Computed values

[HSE06 hybrid DFT] Na2Ca3S4 (R-3m): calculated bandgap energy = 3.92 eV